Simulation summary

Bi at the symmetric Σ7 [-111] tilt grain boundary on the (321) plane in bcc Mo, Mo substitutional site, 2.0 Å off the boundary plane, 1 solute/0.93 nm² | r2SCAN (remark: this method missed its lab check) | segregation energy from a substitutional site in bulk Mo (negative if bound): -0.79 eV
Ta2N (space group P-3m1), randomly placed W atoms on Ta sites, 12.1 per 100 lattice sites, or 18% of the Ta sites, atoms at rest, averaged over directions | r²SCAN + Kubo-Greenwood on PBEsol geometries | residual resistivity: 27.0 μΩ cm | residual resistivity per defect concentration: 2.2 μΩ cm per % of sites